B3LYP-D4/C-PCM run on intermediate in the aqueous cleavage of the Zr-N bond of ZrF3-NH2 (a cluster model of the oxidised surface of a nitride of Zr) by HF with H3O⁺, 3 further explicit waters, etchant at 1 mol/L, its parts already together, a path on which the metal first binds the new group; at this point: with the bond whole and a new group other than water on the metal finished: interatomic distance r(Zr-N) for the bond to the departing group = 2.358 Å, length of the new Zr-O bond = 2.241 Å, angle subtended at the central atom by the added group and the leaving group = 85 deg